Computed values

- Ti6C2N [P42/mnm]: G0W0@r²SCAN G0W0 electron lifetime at 2 eV 5.1 fs, electron inelastic mean free path λ at 2 eV in the G0W0 approximation 0.9 nm, electron inelastic mean free path λ at 5 eV in the G0W0 approximation 0.2 nm, quasihole lifetime at 2 eV from one-shot GW 3.4 fs, hole IMFP at 2 eV (G0W0) 1.1 nm
- Zr5Y2Li3N9 [R3m, rhombohedral]: DFT (PBEsol) mean atomic volume 11.8 Å³/atom